Relaxed structures from a DFT study of the etch step (*Ge)(*GeF)2GeF + HF(g) → (*GeF)2GeF2 + *GeH (HF breaking the Ge-Ge back bond) on Ge(110), with one F on each top Ge atom

They can include metastable forms, forms that only their symmetry keeps from distorting, and reference structures, such as a clean host or a free molecule. Many lattices were held, and may come from another functional. Learned potentials proposed many of the starting structures, and made any amorphous part.

A slab (13 F, 60 Ge and 13 H atoms), relaxed in r2SCAN+rVV10 with the first 24 atoms held:
86
Lattice="11.9997 0 0 0 11.3135 0 0 0 25" pbc="T T F"
H 2 0.518 6
H 6 0.518 6
H 10 0.518 6
H 0 3.724 6
H 4 3.724 6
H 8 3.724 6
H 2 6.175 6
H 6 6.175 6
H 10 6.175 6
H 0 9.381 6
H 4 9.381 6
H 8 9.381 6
Ge 2 1.414 7.253
Ge 6 1.414 7.253
Ge 10 1.414 7.253
Ge 0 2.828 7.253
Ge 4 2.828 7.253
Ge 8 2.828 7.253
Ge 2 7.071 7.253
Ge 6 7.071 7.253
Ge 10 7.071 7.253
Ge 0 8.485 7.253
Ge 4 8.485 7.253
Ge 8 8.485 7.253
Ge 2.003 0.001 9.243
Ge 5.999 0.002 9.243
Ge 0.004 4.245 9.233
Ge 4 4.238 9.242
Ge 7.997 4.244 9.236
Ge 2.005 5.659 9.237
Ge 5.996 5.659 9.238
Ge 10 5.659 9.241
Ge 0.007 9.901 9.235
Ge 4.001 9.9 9.247
Ge 7.994 9.901 9.235
Ge 10 11.301 9.225
Ge 10.001 1.4 11.212
Ge -0.001 2.81 11.211
Ge 4.002 2.812 11.232
Ge 8.005 2.814 11.218
Ge 2.008 7.078 11.231
Ge 5.994 7.078 11.232
Ge 10.002 7.104 11.22
Ge 0.011 8.501 11.239
Ge 7.992 8.501 11.239
Ge 2.005 1.395 11.256
Ge 6.001 1.396 11.256
Ge 4 8.507 11.268
Ge 10.003 0.01 13.224
Ge 4.003 4.203 13.24
Ge 8.036 4.252 13.188
Ge 11.97 4.25 13.18
Ge 1.997 5.613 13.19
Ge 6.008 5.616 13.193
Ge 10.003 5.699 13.211
Ge 0.008 9.914 13.244
Ge 7.994 9.917 13.243
Ge 2.002 0.027 13.304
Ge 6 0.026 13.298
Ge 4.001 9.901 13.313
Ge 10.013 1.454 15.197
Ge 8.046 2.866 15.188
Ge 11.975 2.873 15.185
Ge 1.95 7.002 15.192
Ge 6.052 7.007 15.195
Ge 9.999 7.1 15.231
Ge 4 8.281 15.201
Ge 0.007 8.458 15.217
Ge 7.993 8.464 15.216
Ge 1.957 1.504 15.291
Ge 6.059 1.501 15.283
Ge 4.009 2.833 15.291
F 4.001 11.291 15.974
F 10.016 0.339 16.536
F 8.105 3.959 16.542
F 11.898 3.974 16.532
F 4.013 3.981 16.599
F 1.933 5.957 16.582
F 6.081 5.965 16.587
F 9.999 6.067 16.626
F 0.099 9.474 16.625
F 7.916 9.477 16.627
H 4 10.515 16.555
F 6.404 0.549 16.703
F 1.607 0.56 16.715
F 4 9.084 16.823

A slab (13 F, 60 Ge and 13 H atoms), relaxed in r2SCAN+rVV10 with the first 24 atoms held:
86
Lattice="11.9997 0 0 0 11.3135 0 0 0 25" pbc="T T F"
H 2 0.518 6
H 6 0.518 6
H 10 0.518 6
H 0 3.724 6
H 4 3.724 6
H 8 3.724 6
H 2 6.175 6
H 6 6.175 6
H 10 6.175 6
H 0 9.381 6
H 4 9.381 6
H 8 9.381 6
Ge 2 1.414 7.253
Ge 6 1.414 7.253
Ge 10 1.414 7.253
Ge 0 2.828 7.253
Ge 4 2.828 7.253
Ge 8 2.828 7.253
Ge 2 7.071 7.253
Ge 6 7.071 7.253
Ge 10 7.071 7.253
Ge 0 8.485 7.253
Ge 4 8.485 7.253
Ge 8 8.485 7.253
Ge 4.005 4.244 9.232
Ge 7.994 4.241 9.235
Ge 11.997 4.243 9.242
Ge 2.002 5.657 9.238
Ge 6 5.663 9.24
Ge 9.994 5.658 9.238
Ge 4.006 9.898 9.241
Ge 11.998 9.908 9.225
Ge 2.006 11.306 9.227
Ge 9.995 11.31 9.23
Ge 6.001 0.004 9.258
Ge 7.998 9.897 9.251
Ge 2.011 1.404 11.217
Ge 9.99 1.4 11.226
Ge 0.002 2.802 11.223
Ge 4.006 2.823 11.217
Ge 7.99 2.811 11.217
Ge 1.99 7.091 11.223
Ge 6.004 7.085 11.232
Ge 10 7.077 11.231
Ge 11.992 8.498 11.212
Ge 5.997 1.388 11.29
Ge 4.003 8.498 11.252
Ge 7.998 8.504 11.274
Ge 0.013 4.186 13.235
Ge 8.011 4.248 13.185
Ge 3.982 4.291 13.164
Ge 10.035 5.621 13.197
Ge 1.966 5.664 13.206
Ge 6.011 5.664 13.216
Ge 11.996 9.909 13.206
Ge 2.005 11.307 13.216
Ge 9.985 11.305 13.23
Ge 4.008 9.895 13.279
Ge 7.991 9.877 13.33
Ge 6.003 0.027 13.366
Ge 2.028 1.428 15.195
Ge 9.976 1.429 15.212
Ge 3.943 2.917 15.157
Ge 8.03 2.881 15.206
Ge 10.046 7.016 15.193
Ge 1.934 7.063 15.213
Ge 3.964 8.364 15.216
Ge 11.976 8.483 15.184
Ge 5.967 1.619 15.308
Ge 0.002 2.762 15.253
Ge 6.01 7.039 15.253
Ge 8.056 8.371 15.314
F 6.108 10.077 15.961
F 2.183 0.339 16.549
F 3.833 4.013 16.505
F 8.133 4.019 16.521
F 11.992 9.579 16.538
F 9.89 0.353 16.578
F 0.021 3.806 16.64
F 5.954 5.917 16.584
F 1.86 6.023 16.603
F 10.197 5.965 16.571
H 5.402 10.073 16.6
F 3.91 9.357 16.702
F 8.373 9.206 16.808
F 5.797 1.008 16.941

A slab (13 F, 60 Ge and 13 H atoms), relaxed in r2SCAN+rVV10 with the first 24 atoms held:
86
Lattice="11.9997 0 0 0 11.3135 0 0 0 25" pbc="T T F"
H 2 0.518 6
H 6 0.518 6
H 10 0.518 6
H 0 3.724 6
H 4 3.724 6
H 8 3.724 6
H 2 6.175 6
H 6 6.175 6
H 10 6.175 6
H 0 9.381 6
H 4 9.381 6
H 8 9.381 6
Ge 2 1.414 7.253
Ge 6 1.414 7.253
Ge 10 1.414 7.253
Ge 0 2.828 7.253
Ge 4 2.828 7.253
Ge 8 2.828 7.253
Ge 2 7.071 7.253
Ge 6 7.071 7.253
Ge 10 7.071 7.253
Ge 0 8.485 7.253
Ge 4 8.485 7.253
Ge 8 8.485 7.253
Ge 0 4.247 9.235
Ge 4.001 4.248 9.242
Ge 8.002 4.246 9.237
Ge 2.001 5.659 9.24
Ge 6.001 5.66 9.242
Ge 10.001 5.659 9.234
Ge 0.001 9.895 9.245
Ge 4 9.896 9.238
Ge 7.999 9.895 9.244
Ge 2.001 11.307 9.225
Ge 6 11.308 9.224
Ge 10 11.312 9.24
Ge 2.007 1.421 11.202
Ge 6 1.422 11.201
Ge 10.004 1.419 11.234
Ge 0.008 2.832 11.228
Ge 4.003 2.841 11.245
Ge 8 2.832 11.231
Ge 2.007 7.06 11.248
Ge 10.002 7.072 11.228
Ge 4.002 8.483 11.238
Ge 8 8.484 11.249
Ge 5.997 7.061 11.25
Ge 0.005 8.484 11.251
Ge 2.004 0.019 13.193
Ge 6.012 0.016 13.187
Ge 10.011 0.015 13.24
Ge 0.013 4.246 13.227
Ge 7.995 4.245 13.231
Ge 10.004 5.645 13.209
Ge 4.008 9.921 13.221
Ge 8.009 9.912 13.246
Ge 4.004 4.188 13.3
Ge 2.027 5.651 13.259
Ge 5.982 5.652 13.262
Ge 0.01 9.907 13.253
Ge 1.971 1.401 15.205
Ge 6.042 1.396 15.199
Ge 10.01 1.447 15.235
Ge 0.009 2.824 15.22
Ge 8.006 2.817 15.22
Ge 2.017 7.113 15.242
Ge 6.007 7.117 15.244
Ge 10.008 7.065 15.191
Ge 4.012 8.511 15.227
Ge 8.028 8.465 15.234
Ge 11.994 8.458 15.242
Ge 4.01 2.722 15.315
F 6.227 0.149 16.412
F 1.779 0.154 16.417
F 10.011 0.37 16.601
F 0.062 3.902 16.585
F 4.028 3.851 16.631
F 7.973 3.89 16.589
F 10.01 5.983 16.556
F 2.065 6.057 16.625
F 5.99 6.065 16.629
F 4.004 9.625 16.597
F 8.114 9.445 16.665
F 11.907 9.437 16.674
H 3.989 0.147 17.499
F 4.002 1.074 17.607

A slab (13 F, 60 Ge and 13 H atoms), relaxed in r2SCAN+rVV10 with the first 24 atoms held:
86
Lattice="11.9997 0 0 0 11.3135 0 0 0 25" pbc="T T F"
H 2 0.518 6
H 6 0.518 6
H 10 0.518 6
H 0 3.724 6
H 4 3.724 6
H 8 3.724 6
H 2 6.175 6
H 6 6.175 6
H 10 6.175 6
H 0 9.381 6
H 4 9.381 6
H 8 9.381 6
Ge 2 1.414 7.253
Ge 6 1.414 7.253
Ge 10 1.414 7.253
Ge 0 2.828 7.253
Ge 4 2.828 7.253
Ge 8 2.828 7.253
Ge 2 7.071 7.253
Ge 6 7.071 7.253
Ge 10 7.071 7.253
Ge 0 8.485 7.253
Ge 4 8.485 7.253
Ge 8 8.485 7.253
Ge 1.996 -0.001 9.237
Ge 10.006 0.001 9.238
Ge 0.001 4.242 9.247
Ge 3.997 4.247 9.233
Ge 8.004 4.246 9.234
Ge 6.001 5.651 9.216
Ge 0.001 9.893 9.233
Ge 3.993 9.898 9.24
Ge 8.011 9.898 9.241
Ge 6.002 11.301 9.225
Ge 1.998 5.664 9.256
Ge 10.004 5.663 9.256
Ge 2.009 1.417 11.231
Ge 6.001 1.398 11.21
Ge 9.994 1.418 11.232
Ge 4.006 2.823 11.217
Ge 7.997 2.821 11.219
Ge 6.002 7.088 11.18
Ge 0.002 8.486 11.233
Ge 3.995 8.485 11.241
Ge 8.011 8.484 11.242
Ge 0.002 2.833 11.255
Ge 1.999 7.057 11.284
Ge 10.006 7.055 11.284
Ge 6.004 5.655 13.137
Ge 2.041 0.013 13.234
Ge 9.968 0.01 13.232
Ge 4.023 4.228 13.211
Ge 7.983 4.227 13.213
Ge 0.005 9.971 13.172
Ge 6.002 11.278 13.183
Ge 0.005 4.218 13.286
Ge 2.009 5.647 13.318
Ge 9.999 5.645 13.32
Ge 4.013 9.861 13.27
Ge 7.993 9.862 13.269
H 6.003 0.927 14.391
Ge 0.003 8.581 15.142
Ge 2.067 1.416 15.246
Ge 9.943 1.414 15.244
Ge 6.002 6.987 15.165
Ge 0.005 2.751 15.272
Ge 1.949 7.151 15.299
Ge 10.055 7.151 15.3
Ge 4.03 8.414 15.279
Ge 7.974 8.414 15.277
Ge 3.911 3.033 15.352
Ge 8.098 3.03 15.353
F 3.225 4.361 16.276
F 8.782 4.359 16.278
F 6.003 5.678 16.35
Ge 6.003 2.479 16.528
F 0.007 9.7 16.481
F 2.158 0.325 16.598
F 9.861 0.326 16.599
F 0.003 3.828 16.636
F 4.193 9.5 16.628
F 7.816 9.5 16.626
F 5.999 0.764 16.804
F 1.689 6.36 16.819
F 10.321 6.36 16.819
F 6.003 3.151 18.108
